r²SCAN+rVV10 gives Sr₂MgHgAs₄ [I4̄m2, No. 119] a mean density of states in a window of roughly ±0.2 eV centred on E_F of 0.149 states/eV per atom.
r²SCAN+D3(BJ) predicts that C₆H₁₂P₂O₈ [P1̄, No. 2] (remark: doubtful) has a hole effective mass (harmonic mean over directions) of 3.598 m_0.
r2SCAN predicts that VNi₄Si₅ [P3m1, No. 156] (keeping the VPt₄Si₅ lattice) has a mean density of states in a window of roughly ±0.2 eV centred on E_F of 0.550 states/eV per atom.
r²SCAN+SOC predicts that Fe3Al5 [P4/mmm] (remark: doubtful: the average over energy may be far from the value at the Fermi level itself, and can even change the other way) has a mean density of states in a window of roughly ±0.2 eV centred on E_F of 0.551 states/eV per atom.
Stillinger-Weber (force field) gives hexagonal CdS (strained +1.5% in shear between [0001] and [112̄0]) an energy relative to the unstrained structure of 0.685 meV/atom and a shear stress component of 0.605 GPa.
PBEsol predicts that YMnPdGe₂ [I4̄m2, No. 119] (keeping the YMnNiGe₂ lattice) has a nearest-neighbor distance averaged over all atoms of 2.524 Å and a mean distance d_avg of the 4 nearest atoms from the Pd site of 2.415 Å.
r2SCAN predicts that Ti₄CoCu₃ [I4mm, No. 107] (under biaxial strain of -0.8% in the (001) plane) has a strain along the (001) plane normal of 1.141 %.
HSE06 predicts that ZrPd₆Ga [Amm2, No. 38] (under biaxial strain of +1% in the (001) plane) has a mean density of states in a window of roughly ±0.4 eV centred on E_F of 0.218 states/eV per atom.
HSE06 gives Sr₂GeO₂Se₂ [C2/m, No. 12] a calculated direct gap E_g,dir of 2.649 eV.
rVV10 gives C₂H₁₂F₆N₂Si [C2/c, No. 15] a lowest zone-center optical phonon frequency (negative if imaginary) of 30.06 cm⁻¹.
r2SCAN gives WMn₂Ge [P4/mmm, No. 123] (under biaxial strain of +2.25% in the (001) plane) a strain along the (001) plane normal of -1.572 %.
SevenNet-l3i5 (machine-learned potential) gives Cu₃Pt₉Al₄ [Amm2, No. 38] a lowest zone-center optical phonon frequency (negative if imaginary) of 46.99 cm⁻¹.
HSE06 predicts that LaTaN₂O [Fmmm, No. 69] has a longest O–X distance (X = first-shell neighbor) of 2.032 Å.
r2SCAN gives Ag₅Cu₃ [P2/m, No. 10] (under biaxial strain of +0.8% in the (001) plane) a volume per atom of 15.2 Å^3/atom.
PET-OMat-S (machine-learned potential) predicts that La₂Au₃Al₄Ge [P4̄m2, No. 115] has a volume per atom of 21.0 Å^3/atom.
HSEsol gives Rb₃RuH₆ [Fm3̄m, No. 225] (under an applied pressure of 3 GPa) a total magnetic moment per atom of 0.10 μB/atom.
PET-OMat-S (machine-learned potential) predicts that Ag₂ZnAlTe₄ [Aem2, No. 39] has a G_VRH of 11.76 GPa, a polycrystalline Young's modulus (Hill) of 32.20 GPa, a Γ-point frequency of the computational cell's topmost phonon branch of 308.8 cm⁻¹, an energy relative to the I4̄ ordering of 8.849 meV/atom, a ν_H of 0.369 and a polycrystalline longitudinal sound velocity of 3.219 km/s.
PBEsol predicts that TaFe₆Al [P4/mmm, No. 123] has a ΔH_f of -0.12 eV atom⁻¹.
r²SCAN+rVV10 gives ScPd6Pb2 [P-62m] a volume per atom of 17.4 Å^3/atom.
LDA gives Fe₃TlCd₂ [P4/mmm, No. 123] a single-crystal elastic constant C13 of 109.9 GPa, a single-crystal elastic constant C33 of 134.2 GPa, a single-crystal elastic constant C44 of 64.35 GPa, a largest local spin magnetic moment μ_spin of 2.503 μB, a magnetocrystalline anisotropy per atom (positive favours an easy axis over an easy plane) of -0.506 meV/atom and a magnetocrystalline anisotropy constant K (K > 0 for an easy axis) of -5.345 MJ/m³.
PBEsol predicts that WPd₃Cu₂ [P4/mmm, No. 123] (under biaxial strain of +2% in the (001) plane) has a mean density of states in a window of roughly ±0.2 eV centred on E_F of 0.545 states/eV per atom, an energy relative to the unstrained structure of 5.236 meV/atom and an average in-plane normal stress (+ tensile, − compressive) of 2.893 GPa.
r2SCAN predicts that Pt₃Ni₄Ge₄ [P3m1, No. 156] (uniaxial strain ε = +2.4% along [0001]) has a mean density of states in a window of roughly ±0.4 eV centred on E_F of 0.408 states/eV per atom, an energy relative to the unstrained structure of 2.266 meV/atom and a uniaxial stress (+ tensile, − compressive) of 2.093 GPa.
PBEsol gives Cd₂NF [Fd3̄m, No. 227] a ΔH_f of -0.45 eV atom⁻¹.
EAM (force field) predicts that CoAl₄Cu₃ [P3m1, No. 156] (remark: doubtful: it relaxed to a cell whose proportions differ from the given one's by over 8%) has a volume per atom of 14.2 Å^3/atom.